Simulation summary

hybrid DFT (HSE06) run on orthorhombic TiTaW4 (Cmmm), Ti-site vanadium, on 1 of 6 sublattice sites finished: DOS within ~0.4 eV of E_F = 0.570 states/eV per atom
DFT (r2SCAN) run on trigonal TiTa2Mo6 (P-31m), point defect Cr_Mo, on 1 of 18 sublattice sites finished: lattice parameter a = 7.694 Å, c = 2.805 Å, mean dopant–neighbour distance over the 8 closest atoms = 2.717 Å, change in average atomic volume = -0.853 %
DFT (r2SCAN) run on hexagonal MgScAu (P-62m) finished: DOS within ~0.4 eV of E_F = 0.767 states/eV per atom
DFT (PBEsol) run on TaRuRh2 (P4/mmm), neutral Rh-on-Ta antisite, 32-atom cell finished: DOS within ~0.4 eV of E_F = 0.856 states/eV per atom
hybrid DFT (HSE06) run on Mn2Ag2AlS6, film with its surfaces parallel to the (010) planes, ≈10-Å-thick layer, indices in the ordered crystal's lattice basis finished: net spin moment = 0.64 μB per atom
hybrid DFT (HSE06) run on orthorhombic Na3Ca2BiO6(001) surface (Fddd), 14.9 Å slab finished: surface energy γ = 0.97 J/m^2
BLYP run on orthorhombic AgCu7 (Cmmm), point defect Ag_Cu⁰ (site 2 of 3), 32-atom supercell finished: DOS within ~0.4 eV of E_F = 0.272 states/eV per atom
DFT (LDA) run on Cr4Fe (C2/m), (100) surface, 11.5 Å film finished: net spin moment = 0.39 μB per atom
HSEsol run on orthorhombic Fe4Co(010) surface (Fmmm), 7.9 Å slab finished: DOS within ~0.2 eV of E_F = 0.428 states/eV per atom, near-E_F spin polarization = -41.17 %, maximum local spin moment = 3.189 Bohr magnetons
DFT (r2SCAN) run on monoclinic Ti5Nb3CN7 (Cm), point defect Ta_Nb (site 2 of 2), on 1 of 6 sublattice sites finished: substitution energy = 0.01 eV
HSE12 run on tetragonal ordered Mg0.4Zn0.6Te (I-4m2) finished: calculated bandgap energy = 2.72 eV
hybrid DFT (HSE06) run on tetragonal Hf2Nb2In (I4/mmm) finished: DOS within ~0.4 eV of E_F = 0.719 states/eV per atom
DFT (r2SCAN) run on tetragonal Ni5Pt3Si4 (I-42m) finished: formation energy per atom = -0.56 eV per atom
DFT (r2SCAN) run on NiAl2 (I4/mmm), Zn substituting for Al (10-fold site), 1 in 20 finished: substitution energy = 0.92 eV
DFT (r2SCAN) run on SrPdNiZn (R3m), (11-20) surface, 4.3 Å film finished: average nearest-neighbour interatomic distance = 2.533 Å, distance between the top and bottom atomic planes of the slab = 2.264 Å, minimum interatomic distance = 2.402 Å
PET-OMAD-S (machine-learned potential) run on orthorhombic TiV3(001) surface (Cmcm), 8.4 Å slab finished: surface energy γ = 2.15 J/m^2
HISS+SOC run on MgCd2Zn2S5 (Imm2), (100) surface, 7.9 Å film finished: calculated bandgap energy = 3.48 eV
DFT (r2SCAN) run on tetragonal CrMnAl(100) surface (I4mm), 5.7 Å slab (remark: doubtful: the cell's symmetry or starting geometry may have kept it from a lower structure) finished: DOS within ~0.2 eV of E_F = 0.559 states/eV per atom, near-E_F spin polarization = 19.61 %, maximum local spin moment = 2.866 Bohr magnetons
hybrid DFT (HSE06) run on monoclinic ScGaO3(001) surface (C2/c), 10.6 Å slab finished: calculated E_g^dir = 4.838 eV
DFT (PBEsol) run on tetragonal Ta5VMo4(110) surface (P4/mmm), 9.0 Å slab finished: surface energy γ = 2.87 J/m^2
DFT (r2SCAN) run on SrCuInSe3 (P21/m) finished: V/N = 24.7 A^3/atom
DFT (r2SCAN) run on Ni8In2Bi (P4/mmm), Co substituting for Ni (site 2 of 3), 1 in 32 (remark: doubtful) finished: maximum local spin moment = 1.836 Bohr magnetons
hybrid DFT (HSE06) run on triclinic ordered AlP0.5As0.5 (P1), point defect V_P⁰ (site 3 of 4), 32-atom supercell finished: calculated widest DOS gap near the Fermi level E_F = 0.701 eV, calculated HOMO-LUMO energy gap ΔE_HL = 0.000 eV
MACE-MPA-0 (machine-learned potential) run on monoclinic Cs3RbTeSSe4 (Cm) finished: VRH shear modulus G = 5.46 GPa, Hill-averaged Young's modulus = 14.14 GPa, highest Γ-point phonon frequency of the simulation cell = 330.5 cm⁻¹, enthalpy of mixing ΔH_mix from the Cm end members Rb4TeSSe4 and Cs4TeSSe4 = 3.515 meV atom⁻¹, ν_VRH = 0.295, speed of sound (longitudinal, polycrystalline) = 2.197 km s⁻¹
hybrid DFT (HSE06) run on monoclinic LaNi8P2 (C2/m), point defect V_Ni⁰ (next to 9 Ni and 2 P), 33-atom supercell finished: DOS within ~0.4 eV of E_F = 0.433 states/eV per atom
DFT (LDA) run on hexagonal Hf3Pb (P63/mmc) finished: V/N = 20.8 A^3/atom
DFT (PBEsol) run on tetragonal TaPd8 (I4/mmm) (remark: without LO-TO splitting) finished: highest Γ-point phonon frequency = 219 cm⁻¹
DFT (r2SCAN) run on monoclinic NaAuSe2 (P21/c), point defect He_i⁰, 32-atom supercell finished: max. displacement of host atoms = 0.305 Å
PET-OMAD-S (machine-learned potential) run on Hf3ZrPd4Ge4 (Cm) finished: transverse sound velocity v_t of the polycrystalline aggregate = 2.315 km s⁻¹, Debye temperature from elastic wave velocities = 299.5 K
hybrid DFT (HSE06) run on cubic Nb4SnSe8(001) surface (F-43m), 10.5 Å slab finished: EA = 4.54 eV
DFT (r2SCAN) run on Ti2NbZn3 (P4/mmm), (110) surface, 7.9 Å film finished: work function Φ = 4.03 eV
DFT (PBEsol) run on orthorhombic Rh4LiSn7 (Imma), dopants on mutually distant sites (remark: doubtful: the cell, or its vacuum, may be too small for this result) finished: defect–defect interaction energy (negative if attractive) = 0.166 eV